MEAM (force field) predicts that MoPd₄ (I4/m) has a lowest optical-branch frequency at the BZ center (negative for an imaginary mode) of 122.7 1/cm. DFT-PBEsol predicts that Ba₃Mn₂FeO₉ (P3m1) (-0.75% biaxial strain in the (0001) plane) has a calculated Eg of 0.0 eV.